Calculated properties

| Compound | Symmetry | System | Functional | Energy relative to the unstrained cell [meV/atom] | Mean in-plane stress, positive in tension [GPa] |
|---|---|---|---|---|---|
| orthorhombic Bi2TeO6 | Cmce, No. 64 | (100)-plane biaxial strain: -2% | GAM | 8.641 | -4.611 |